{"compound": "alpha-cristobalite SiO2 (101) surface, single silanol coverage 4.9 /nm²", "system": "reaction O-SiMe2(NMe2)* + H2O2 → O-SiMe2(OOH)* + HNMe2 (co-reactant's ligand exchange; following O-H* + SiMe2(NMe2)2 → O-SiMe2(NMe2)* + HNMe2; the grafted Si is bonded to one O of the surface), A = 1.63 nm² per surface cell", "method": "r²SCAN+rVV10", "ΔZPE‡ (transition state minus adsorbed state) [eV]": -0.05, "ZPE(TS) − ZPE(separated reactants) [eV]": -0.01, "zero-point vibrational contribution to ΔE_ads in the pre-reaction state [eV]": 0.03, "ΔE_ZPE of the overall reaction, from separated reactants to separated products [eV]": 0.07}
{"compound": "H-covered Si(001)-2×1 with rebonded SB steps", "system": "reaction Si2H6(g) + H* → SiH3* + SiH4(g) (exchange with a surface group; the molecule's Si atom gives one of its own H atoms to the leaving group, and takes the surface's) at a surface Si atom that is rebonded to a step, 4.73 nm² cell", "method": "r²SCAN+rVV10", "ΔZPE‡ (transition state minus adsorbed state) [eV]": -0.05, "ZPE(TS) − ZPE(separated reactants) [eV]": -0.01, "zero-point vibrational contribution to ΔE_ads in the pre-reaction state [eV]": 0.03, "ΔE_ZPE of the overall reaction, from separated reactants to separated products [eV]": -0.01}